[PBEsol] LiYS₂ (I4₁/amd, No. 141), (1 0 1) slab, thickness t = 9.7 Å: surface energy = 0.56 J/m2
[HISS+SOC] TaWMo (I4mm, No. 107), (1 1 0) slab, thickness t = 13.5 Å (remark: doubtful: it includes the strain energy of another functional's geometry): surface energy = 3.55 J/m2
[r2SCAN+rVV10] YCoSn (Pnma), (100) surface, 3.6 Å film: surface energy = 1.41 J/m2
[HISS] CdO (cadmium oxide) (I4/m, No. 87), (1 0 0) slab, thickness t = 9.0 Å (remark: doubtful: it includes the strain energy of another functional's geometry): surface energy = 0.51 J/m2; vs measured: CdO (Fm-3m): mean surface energy = 0.5 J/m² (rough surface enthalpy from heat of dissolution of powder, heat of solution calorimetry)
[PBEsol] BaCaSi (Pnma), (010) surface, 5.0 Å film: surface energy = 0.51 J/m2
[PBEsol] Li5CuO4 (C2/m), (100) surface, 4.5 Å film: surface energy = 1.57 J/m2
[r²SCAN] KO (Cmce), (110) surface, 7.2 Å film: surface energy = 0.42 J/m2
[vdW-DF-C09] Ti₂Rh (I4/mmm, No. 139), (0 0 1) slab, thickness t = 4.8 Å (remark: doubtful: it includes the strain energy of another functional's geometry): surface energy = 3.08 J/m2
[HSEsol] BaIrAs₂ (Cmcm, No. 63), (0 0 1) slab, thickness t = 4.5 Å (remark: doubtful: it includes the strain energy of another functional's geometry): surface energy = 0.70 J/m2
[HSE06] ordered Mg₀.₅Zn₂.₅Hf₂ (P4/mmm, No. 123), (1 1 0) slab, thickness t = 6.9 Å (remark: doubtful: it includes the strain energy of another functional's geometry): surface energy = 1.59 J/m2
[PBEsol] MnAlSi (I4mm), (110) surface, 10.6 Å film: surface energy = 2.05 J/m2
[GAM] Ag₂Au₂AsF (Fdd2, No. 43), (0 1 0) slab, thickness t = 10.7 Å (remark: doubtful: it includes the strain energy of another functional's geometry): surface energy = 0.13 J/m2
[HSE06] Sc₄In₂O (I4/mmm, No. 139), (0 0 1) slab, thickness t = 15.1 Å (remark: doubtful: it includes the strain energy of another functional's geometry): surface energy = 0.78 J/m2
[PBEsol] Y3Sb2S (P-3m1), (11-20) surface, 12.5 Å film: surface energy = 1.07 J/m2
[OFR2] ScZrRuGa (P4mm, No. 99), (1 1 0) slab, thickness t = 11.5 Å (remark: doubtful: it includes the strain energy of another functional's geometry): surface energy = 1.76 J/m2
[PBEsol] Ga4GeSb2Te (I-42m), (100) surface, 15.1 Å film: surface energy = 0.78 J/m2
[PBEsol] LaRhAgGa2 (P4/nmm), (100) surface, 8.6 Å film: surface energy = 1.25 J/m2
[PBEsol] MgCN₂ (magnesium cyanamide) (R3̄m, No. 166), (101̄0) slab, thickness t = 4.7 Å: surface energy = 1.48 J/m2
[PET-MAD-S 1.6 (machine-learned potential)] NaInSe₂ (R3̄m, No. 166), (112̄0) slab, thickness t = 4.0 Å: surface energy = 0.27 J/m2
[PBEsol] ScTiAg4 (P4/mmm), (101) surface, 12.8 Å film: surface energy = 1.80 J/m2
[MACE-MPA-0 (machine-learned potential)] Sc₅In₂Al (I4/mmm, No. 139), (1 0 0) slab, thickness t = 4.5 Å: surface energy = 0.91 J/m2
[HSE06] Rh₃Cu₇ (C2/m, No. 12), (1 1 0) slab, thickness t = 14.1 Å (remark: doubtful: it includes the strain energy of another functional's geometry): surface energy = 1.77 J/m2
[SevenNet-l3i5 (machine-learned potential)] KTlCl2 (R3m), (11-20) surface, 8.7 Å film: surface energy = 0.14 J/m2
[optB88-vdW] Au₄InSnSb₂ (I4/mmm, No. 139), (1 0 0) slab, thickness t = 8.5 Å (remark: doubtful: it includes the strain energy of another functional's geometry): surface energy = 0.47 J/m2
[PBEsol] delafossite copper aluminum oxide (R3̄m, No. 166), (112̄0) slab, thickness t = 5.7 Å: surface energy = 1.40 J/m2
[PBEsol] Hf₆GaSb₂ (P6̄2m, No. 189), (101̄0) slab, thickness t = 6.5 Å: surface energy = 1.80 J/m2
[r2SCAN+rVV10] Sc3Pd2Ni (P-3m1), (10-10) surface, 7.9 Å film: surface energy = 1.71 J/m2
[HSEsol] Pd₅S₂ (C2/c, No. 15), (0 0 1) slab, thickness t = 13.4 Å (remark: doubtful: it includes the strain energy of another functional's geometry): surface energy = 0.92 J/m2
[LAK] SrAg₂S₂ (P3̄m1, No. 164), (0001) slab, thickness t = 6.9 Å (remark: doubtful: it includes the strain energy of another functional's geometry): surface energy = 0.39 J/m2
[MACE-MPA-0 (machine-learned potential)] Ti₂V₄W₃ (P3̄m1, No. 164), (112̄0) slab, thickness t = 8.7 Å: surface energy = 2.37 J/m2
[r²SCAN] HgZn₂O₃ (Fdd2, No. 43), (0 1 0) slab, thickness t = 10.2 Å: surface energy = 0.66 J/m2
[SevenNet-0 (machine-learned potential)] Ca₂Pd₆As₃ (P6̄2m, No. 189), (101̄0) slab, thickness t = 6.3 Å: surface energy = 0.75 J/m2